Simulation summary

When CeMn2Si2 [I4/mmm] is calculated with r2SCAN meta-GGA, the average Ce Bader charge is 1.46 e, the average Mn Bader charge is 0.33 e and the average Si Bader charge is -1.07 e.